PBEsol on HSE06 geometries predicts that Zr_Al-N_i in wurtzite aluminum nitride (charge -1, spin 1/2, about C1 symmetry, nucleus: Al with 5 N at 1.93 to 2.01 Å, 3.76 Å from the atom with the most spin) (remark: this charge is never the stable one) has a quadrupole coupling eQVzz/h of ²⁷Al of 2.11 MHz and a net spin on the atom (in its Voronoi cell) of 0.019 electrons.